Task: estimate the vdW-DF2 result for dimethylaluminum isopropoxide on clean Cu(100) (0.99 intact molecules per nm²).
Answer: shortest adsorbate–surface Al–Cu distance 2.77 angstrom

Q: What does rev-vdW-DF2 give for Al(N(CH3)2)(acac) adsorbed on Al/Cu-terminated η2-CuAl(001) (axes b < c < a) (acac: acetylacetonate)?
A: The shortest Al-Cu distance (adsorbate Al, surface Cu) is 2.56 angstrom, the shortest Al_ads–Al_surf distance is 2.65 angstrom, the shortest C-Al distance (adsorbate C, surface Al) is 2.18 angstrom, the shortest O-Al distance (adsorbate O, surface Al) is 1.89 angstrom, the shortest N-Al distance (adsorbate N, surface Al) is 2.08 angstrom and the longest C-C bond length in the adsorbate is 1.52 angstrom.